Computed values

Task: estimate the LC-ωPBE-D3(BJ)/SMD//B3LYP-D4 result for the H2O + GeF2(GeH3)2 reaction yielding GeH4 + GeF2(OH)(GeH3) in water (pure water as a continuum only, non-dissociated solutes at 1 mol/L) (remark: checked against only a few measurements).
Answer: change in Gibbs energy on reaction at 25 °C -21.0 kJ/mol

Task: estimate the r2SCAN with spin–orbit coupling + Boltzmann transport with a constant mean free path result for YRuSi (space group Pnma) (r2SCAN-relaxed structure, b < a < c) (remark: the same calculation in r2SCAN missed its lab check; so anisotropic that a polycrystal's value can lie far from the mean).
Answer: apparent charge-carrier density from the modulus of the mean Hall constant at 295 K 0.960 ×10²² cm⁻³ and Hall mobility at 295 K divided by the mean free path in nm 3.79 cm²/Vs

Task: estimate the r2SCAN+rVV10 result for zinc blende Ga0.75Sc0.25N with O on 6.25% of the anion sites and compensating vacancies on 2.08% of the cation sites (σ = 0, single SQS configuration, Ga35Sc12N45O3) (remark: not checked against measurements).
Answer: ΔE vs. wurtzite (B4) 50.2 meV per formula unit

Task: estimate the r2SCAN meta-GGA result for the Al vacancy on the Al/Cu-terminated (100) surface of C2/m CuAl (lowest-energy termination of the ideal cut, indices refer to the β = 125° cell) (remark: this method missed its lab check on pure metals' adatoms; its lowest form is Al vacancy plus Cu vacancy plus Cu adatom; this ideal face wouldn't be stable in equilibrium).
Answer: migration energy perpendicular to [0-10] referenced to the lowest metastable state on the path 1.58 eV and TS energy across [0-10] relative to the unreconstructed defect 1.58 eV